At the r²SCAN+D3(BJ) level, monoclinic AuNCO (space group P21/m, No. 11) (on the lattice of AgNCO) shows a mean distance to the nearest neighbour of 1.399 Å and a mean distance from the Au site to its 2 nearest neighbours of 2.025 Å.